compound & space group & system & functional & result \\
\hline
TaIrSi & Pnma & - & BLYP & density of states within about 0.4 eV of the Fermi energy 0.320 states/eV per atom \\
BaSrPdAl & R3m & - & r2SCAN+SOC & density of states within about 0.4 eV of the Fermi energy 0.865 states/eV per atom \\
elpasolite Rb₂NaVF₆ & - & neutral F vacancy (Vac(F)), supercell size: 30 atoms & r2SCAN meta-GGA & density of states within about 0.4 eV of the Fermi energy 0.343 states/eV per atom; spin polarisation in the vicinity of the Fermi level 100 %; total spin moment m_s of the cell 7 μ_B; maximum local spin moment 2.275 μ_B \\
MgZr₄N₅ & I4/m & C dopant on a N site (C(N)) (next to 2 Mg and 4 Zr), 1 out of 15 & r2SCAN meta-GGA & density of states within about 0.4 eV of the Fermi energy 0.217 states/eV per atom \\
BaNi3Ge2 & P63/mmc & - & HSE06 hybrid DFT & density of states within about 0.4 eV of the Fermi energy 0.466 states/eV per atom \\
Nb₂AlC MAX phase & P6₃/mmc & O dopant on a C site (O(C)), 1 out of 8 & GGA-PBEsol & density of states within about 0.4 eV of the Fermi energy 0.385 states/eV per atom \\
La₅Pd₂Al & Fmmm & Sn dopant on an Al site (Sn(Al)), 1 out of 4 & HSE12s & density of states within about 0.4 eV of the Fermi energy 0.957 states/eV per atom \\
Si₄C₃Ge & Pmm2 & P dopant on a C site (P(C)) (site 2 of 2), 1 out of 12 & GGA-PBEsol & density of states within about 0.4 eV of the Fermi energy 0.158 states/eV per atom \\
TiTa2VSi8 & C2 & neutral Si vacancy (next to 2 Si, 4 Ta and 2 V), 36-atom cell & r2SCAN+rVV10 & density of states within about 0.4 eV of the Fermi energy 0.374 states/eV per atom; spin polarisation in the vicinity of the Fermi level 4.31 %; total spin moment m_s of the cell 1.416 μ_B; maximum local spin moment 0.574 μ_B \\
BaAuSbSe₃ & P2₁/m & Mg dopant on a Sb site (Mg(Sb)), 1 out of 4 & r2SCAN meta-GGA & density of states within about 0.4 eV of the Fermi energy 0.053 states/eV per atom \\
YCu₆Ga₆ & C2/m & - & rev-vdW-DF2 & density of states within about 0.4 eV of the Fermi energy 0.263 states/eV per atom \\
Ru₂Al₃ & I4/mmm & Mo dopant on a Ru site (Mo(Ru)), 1 out of 10 & HSE06 hybrid DFT & density of states within about 0.4 eV of the Fermi energy 0.205 states/eV per atom \\
Ni5Ge2 & Cccm & neutral Ge vacancy, 28-atom cell & vdW-DF2 & density of states within about 0.4 eV of the Fermi energy 0.836 states/eV per atom \\
Y₂IrNi & P4/mmm & - & TASK & density of states within about 0.4 eV of the Fermi energy 0.487 states/eV per atom \\
CuMnTe₂ & P-4m2 & Cd dopant on a Mn site (Cd(Mn)), Cd doping level: 25% & DFT-LDA & density of states within about 0.4 eV of the Fermi energy 0.550 states/eV per atom; spin polarisation in the vicinity of the Fermi level 40.54 %; maximum local spin moment 3.895 μ_B \\
WAl12 & Im-3 & Zn substituting for Al, 1 in 24 & TM & density of states within about 0.4 eV of the Fermi energy 0.387 states/eV per atom \\